Ti3Si (P63/mmc) | DFT-r2SCAN | volume 15.4 Å³ per atom
orthorhombic Rb₃ScAs₂ (No. 72) | DFT-r2SCAN | shear modulus 10 GPa | Young's modulus 24 GPa
monoclinic ScGa₃O₆ (No. 11) | DFT-r2SCAN | density 5.22 g/cm³ | energy above competing phases 5 meV/atom | cohesive energy 5.48 eV/atom
rhombohedral WSi₂P₄ (No. 160) | DFT-r2SCAN | density 4.52 g/cm³ | cohesive energy 4.72 eV/atom
hexagonal HfTi₂Nb₂C₄As (No. 194) | DFT-r2SCAN | formation energy -0.93 eV per atom
hexagonal ordered GaSe₀.₇₅S₀.₂₅ (No. 186) | r2SCAN+rVV10 | bulk modulus 33 GPa
tetragonal LuCu₂O₄ (No. 88), (110)-oriented surface | r2SCAN+U+rVV10 (remark: may be polar) | surface energy 1.94 J/m²
trigonal InCrNbO₇ (No. 143) | r2SCAN+rVV10 | density 4.62 g/cm³ | energy above competing phases 88 meV/atom | cohesive energy 5.44 eV/atom
rhombohedral AcSn₃ (No. 166), (0001)-oriented surface | DFT-r2SCAN | surface energy 0.49 J/m²
trigonal Ba₂HfTaO₆ (No. 164), (10-12)-oriented surface | DFT-r2SCAN | work function 1.66 eV
cubic Li₂₆YAu₂₇ (No. 221) | DFT-r2SCAN | computed band gap 0.00 eV
Ti2Hg2N (R-3m) | DFT-r2SCAN | formation energy -0.89 eV per atom
NaLiC2O4 (P-1) | r2SCAN+rVV10 | volume 10.2 Å³ per atom
Na2W2O7 (Cmce) | DFT-r2SCAN | computed least direct gap 4.37 eV
HfW3Cl10 (C2/m) | r2SCAN+rVV10 | density 4.75 g/cm³ | energy above competing phases 8 meV/atom | cohesive energy 4.57 eV/atom
orthorhombic ordered AlGe₀.₅Si₀.₅AsO₆ (No. 35) | DFT-r2SCAN | bulk modulus 255 GPa